Simulation summary

Calculations on H(ads) on Ru(0001) with an existing CN coverage of 2.5 nm⁻² (1.59 nm² cell) with RPBE//rev-vdW-DF2 (remark: the same calculation in rev-vdW-DF2 missed its lab check on clean surfaces) yield a formation energy E_f with respect to gaseous H2 of -0.43 eV.
With r2SCAN+rVV10//rev-vdW-DF2, we obtain for CH2 adsorbed on the (110) facet of tetragonal-phase MoSi2 terminated by molybdenum and silicon (remark: the same calculation in rev-vdW-DF2 missed its lab check) a formation energy referenced to gas-phase CH4 and H2 of 0.59 eV.
Calculations on O_i in amorphous InGaZnO4 with a low mass density of 5.24 g/cm³ (at a site where it rests at charge 0 as a peroxide ion, with O bonded to Ga at 1.99 Å, In at 2.21 Å, and O bonded to Zn at 2.07 Å, In at 2.25 Å, Zn at 2.29 Å, Fermi level at the conduction band minimum, against ½O2) with HISS (remark: a learned potential made the glass; not checked against measurements, and a related check on crystals missed; one site in one model; includes a lasting rearrangement of the glass) yield a formation energy in charge state -2 of -2.35 eV.
With optB88-vdW//rev-vdW-DF2, we obtain for Al(CH3)3F/Mo(111) (remark: the same calculation in rev-vdW-DF2 missed its lab check; some starts fell apart, so it may be short-lived) a formation energy relative to Al(s), CH4(g), HF(g) and H2(g) of -1.75 eV.
With r2SCAN+rVV10//rev-vdW-DF2, we obtain for CF2C(O)CC(CF)O/Cu(111) (remark: the same calculation in rev-vdW-DF2 missed its lab check) a formation energy (gas-phase reference states: H2O, CH4, HF, H2) of 12.26 eV.
Calculations on C2 adsorbed on the Si-precovered (15.4 nm⁻²), Co/Si-terminated (100) surface of CoSi (1.17 nm² cell) with r2SCAN+rVV10//rev-vdW-DF2 (remark: the same calculation in rev-vdW-DF2 missed its lab check on clean surfaces; the surface itself rearranges; the slab's lower magnetic state isn't used) yield a formation energy referenced to gas-phase CH4 and H2 of 3.91 eV and a ΔΔE_ads vs. clean surface (positive = weaker binding) of -0.22 eV.
Calculations on Ta(CO) adsorbed on the (110) facet of Al3Ta with Al as the terminating layer with optB88-vdW//rev-vdW-DF2 (remark: the same calculation in rev-vdW-DF2 missed its lab check) yield a formation energy relative to Ta(s), CH4(g), H2O(g) and H2(g) of 2.59 eV.
Calculations on fluorine substituting for oxygen in amorphous indium gallium zinc oxide (In:Ga:Zn = 1:2:1) (at an O site originally bonded to Ga at 1.84 Å, Ga at 1.87 Å, Zn at 2.33 Å, Fermi level at the conduction band minimum, against ½F2 and ½O2) with HSE (remark: a learned potential made the glass; not checked against measurements; one site in one model; includes a lasting rearrangement of the glass) yield a formation energy in charge state -1 of 0.27 eV.
Calculations on substitutional N on the O site in amorphous In-Zn-O (In:Zn = 1:3) (at an O site originally bonded to Zn at 1.93 Å, Zn at 1.96 Å, In at 2.17 Å, Zn at 2.19 Å, Fermi level at the conduction band minimum, against ½N2 and ½O2) with HSE06 (relaxed in HSE06) (remark: a learned potential made the glass; not checked against measurements, and a related check on crystals missed; one site in one model) yield a formation energy in charge state +1 of 4.79 eV, a formation energy in charge state 0 of 4.48 eV and a formation energy in charge state -1 of 3.90 eV.
Calculations on interstitial H atom in the vicinity of the a-HfO2/a-InGaZn4O7 interface (0.7 Å into the amorphous HfO2 from interface 2, bonded to 1 O at charge +1, bonded to 1 In + 1 Zn at charge -1, Fermi level at the VBM of amorphous InGaZn4O7, against H2 molecules) with HISS (remark: one site in one model; its depth differs with its charge; not checked against measurements) yield a defect formation energy in charge state -1 of 3.95 eV.
Calculations on interstitial H near the interface in model 2 of a-SiO2 on a-InGaZnO4 (2.0 Å into the amorphous SiO2 from interface 2, bonded to 1 O at charge +1, bonded to 1 Ga + 1 In at charge -1, Fermi level at the VBM of amorphous InGaZnO4, against H2 molecules) with r²SCAN (remark: one site in one model; not checked against measurements) yield a defect formation energy in charge state +1 of -2.36 eV.
Calculations on Mo(NH3)(CO)5 adsorbed on Mo/N-terminated β-Mo2N(001) with optB88-vdW//rev-vdW-DF2 (remark: the same calculation in rev-vdW-DF2 missed its lab check) yield a formation energy relative to Mo(s), CH4(g), H2O(g), NH3(g) and H2(g) of 4.73 eV.
With r2SCAN+rVV10//rev-vdW-DF2, we obtain for CHCCHCHCHC/Rh(211) (remark: the same calculation in rev-vdW-DF2 missed its lab check; the slab's lower magnetic state isn't used) a formation energy referenced to gas-phase CH4 and H2 of 5.44 eV.
Calculations on substitutional F on the O site in amorphous In-Zn-O (In:Zn = 2:1) (at an O site originally bonded to Zn at 2.07 Å, Zn at 2.10 Å, In at 2.17 Å, In at 2.32 Å, Fermi level at the conduction band minimum, against ½F2 and ½O2) with HISS (remark: a learned potential made the glass; not checked against measurements; one site in one model; includes a lasting rearrangement of the glass) yield a formation energy in charge state -1 of 0.92 eV.
With DD-PBE0, we obtain for F interstitial in 10:1:1 (In:Ga:Zn) amorphous In-Ga-Zn oxide (at a site where it rests at charge -1 as a fluoride ion, with F bonded to In at 2.16 Å, In at 2.33 Å, In at 2.52 Å, Fermi level at the conduction band minimum, against ½F2) (remark: a learned potential made the glass; not checked against measurements; one site in one model) a formation energy in charge state -1 of -3.17 eV.
With RPBE//rev-vdW-DF2, we obtain for the Al(CH3CH(CH2)CH3)F fragment adsorbed on the aluminum-terminated (100) surface of RuAl (remark: the same calculation in rev-vdW-DF2 missed its lab check) a formation energy relative to Al(s), CH4(g), HF(g) and H2(g) of 1.52 eV.
With r²SCAN, we obtain for chlorine substituting for oxygen in amorphous indium gallium zinc oxide (In:Ga:Zn = 1:3:6) (at an O site originally bonded to Ga at 1.83 Å, Zn at 1.94 Å, Zn at 1.94 Å, Zn at 2.40 Å, Fermi level at the conduction band minimum, against ½Cl2 and ½O2) (remark: a learned potential made the glass; not checked against measurements; one site in one model; includes a lasting rearrangement of the glass) a formation energy in charge state -1 of 3.74 eV.
With DD-PBE0, we obtain for interstitial F in amorphous In-Ga-Zn oxide (In:Ga:Zn = 5:1:6) (at a site where it rests at charge -1 as a fluoride ion, with F bonded to In at 2.09 Å, Zn at 2.09 Å, Fermi level at the conduction band minimum, against ½F2) (remark: a learned potential made the glass; not checked against measurements; one site in one model) a formation energy in charge state -1 of -3.34 eV.
With HSE, we obtain for an N vacancy near the interface of Si4O5N2 on Si(001) (0.1 Å into the amorphous Si4O5N2 from interface 2, at a site bonded to 3 Si, Fermi level at the VBM of Si, against N2 molecules) (remark: one site in one model; the defect moves or rebonds away from this site; not checked against measurements) a defect formation energy in charge state +1 of 2.15 eV and a defect formation energy in charge state 0 of 3.20 eV.
Calculations on CHCHCCCHCHC/Ir(211) with RPBE//rev-vdW-DF2 (remark: the same calculation in rev-vdW-DF2 missed its lab check) yield a formation energy referenced to gas-phase CH4 and H2 of 9.14 eV.
With RPBE//rev-vdW-DF2, we obtain for AlCl2/Ni(111) (remark: the same calculation in rev-vdW-DF2 missed its lab check; some starts fell apart, so it may be short-lived) a formation energy relative to Al(s), HCl(g) and H2(g) of -2.89 eV.
With DD-PBE0, we obtain for substitutional N on the O site in amorphous In-Zn-O (In:Zn = 1:5) (at an O site originally bonded to Zn at 1.98 Å, Zn at 2.01 Å, In at 2.16 Å, In at 2.23 Å, Fermi level at the conduction band minimum, against ½N2 and ½O2) (remark: a learned potential made the glass; not checked against measurements, and a related check on crystals missed; a single hole may be bound too weakly; one site in one model) a formation energy in charge state 0 of 4.76 eV.
With r2SCAN+rVV10//rev-vdW-DF2, we obtain for SiHI2 adsorbed on Ni/Si-terminated NiSi(010) (axes b < a < c) (remark: the same calculation in rev-vdW-DF2 missed its lab check; a bond is so stretched that an adsorbate may be little more than its pieces; some starts fell apart, so it may be short-lived) a formation energy w.r.t. HI(g) + SiH4(g) + H2(g) of -3.02 eV.
With rev-vdW-DF2, we obtain for TiCpCl adsorbed on Al-terminated γ-TiAl(110) (remark: this method missed its lab check) a formation energy relative to Ti(s), CH4(g), HCl(g) and H2(g) of 2.22 eV.
Calculations on O_i in a-Ga-Zn-O (Ga:Zn = 2:1) (at a site where it rests at charge 0 as a peroxide ion, with O bonded to Ga at 1.85 Å, Ga at 1.97 Å, and O bonded to Zn at 2.03 Å, Ga at 2.13 Å, Fermi level at the conduction band minimum, against ½O2) with r²SCAN (remark: a learned potential made the glass; not checked against measurements, and a related check on crystals missed; a single hole may be bound too weakly; one site in one model) yield a formation energy in charge state -1 of 0.00 eV.
With r2SCAN+rVV10//rev-vdW-DF2, we obtain for BBr2 adsorbed on W(110) (remark: the same calculation in rev-vdW-DF2 missed its lab check; some starts fell apart, so it may be short-lived) a formation energy w.r.t. HBr(g) + BH3(g) + H2(g) of -3.80 eV.
Calculations on Co(cyclo[CCHCHCHCH]) adsorbed on Co/Si-terminated CoSi2(110) with rev-vdW-DF2 (remark: this method missed its lab check) yield a formation energy relative to Co(s), CH4(g) and H2(g) of 4.61 eV.
With r²SCAN, we obtain for F on O's site in amorphous In-Ga-Zn oxide (In:Ga:Zn = 2:1:2) (at an O site originally bonded to Zn at 1.97 Å, In at 2.04 Å, In at 2.09 Å, Fermi level at the conduction band minimum, against ½F2 and ½O2) (remark: a learned potential made the glass; not checked against measurements; one site in one model) a formation energy in charge state +1 of -1.63 eV.
With DD-PBE0, we obtain for a peroxide O-O bond arising from self-trapping of holes (net charge +2) in amorphous In-Ga-Zn-O with [In]:[Ga]:[Zn] = 1:3:2 (on atoms within a few Å of an O site at the top of the valence band, originally bonded to Ga at 1.91 Å, Zn at 1.94 Å, In at 2.02 Å, Fermi level at the conduction band minimum, against the perfect film) (remark: a learned potential made the glass; not checked against measurements, and a related check on crystals missed; one site in one model) a formation energy in charge state +2 of 5.66 eV.
With HISS, we obtain for the H2 interstitial in amorphous Ga-Zn oxide with a cation ratio of Ga:Zn = 1:2 (mean over sites beside voids, Fermi level at the conduction band minimum, against H2 gas) (remark: a learned potential made the glass; not checked against measurements) a defect formation energy (DFE) for q = 0, H2 in molecular form of 0.03 eV.
With r²SCAN, we obtain for F_i in a-In-Ga-O (In:Ga = 1:5) (at a site where it rests at charge -1 as a fluoride ion, with F bonded to Ga at 1.96 Å, In at 2.23 Å, Fermi level at the conduction band minimum, against ½F2) (remark: a learned potential made the glass; not checked against measurements; one site in one model) a formation energy in charge state -1 of -3.30 eV.
Calculations on a Si vacancy near the interface of coherently strained Si0.75Ge0.25 on a Si(001) substrate (3.4 Å into the Si0.75Ge0.25 from interface 1, at a site bonded to 4 Si, Fermi level at the VBM of Si0.75Ge0.25, against Si) with HSE (remark: one site in one model; not checked against measurements) yield a defect formation energy in charge state +2 of 4.33 eV, a defect formation energy in charge state +1 of 4.08 eV and a defect formation energy in charge state -2 of 4.66 eV.